| compound | system | theory | total spin moment per cell [μB] | largest local magnetic moment (spin contribution) [μB] |
|---|---|---|---|---|
| WZ aluminium arsenide | v_{As}×, cell size N_atoms = 36 | HSE06 | 1 | 0.133 |